- Al4Ni3 [C2/m, No. 12]: vdW-DF-cx calculated band gap 0.0 eV